Computed values

Compound; Symmetry; System; Functional; Remark; Result
Y2FeC2; C2/m; -; HSE06; -; computed band gap 0.00 eV
Ti2TaNb8(110) surface; C2/m, monoclinic; 8.6 Å thick; HSE06; -; vacuum work function 3.73 eV
Si4C3Ge; Pmc2_1, orthorhombic; -; r²SCAN; -; cell volume per atom 12.5 Å^3/atom
potassium tantalum oxide; Cmmm, orthorhombic; neutral vacant K site (Va_K), 30-atom supercell, referenced to the pure elements; WC; doubtful: it includes the strain energy of another functional's geometry; E_form 4.20 eV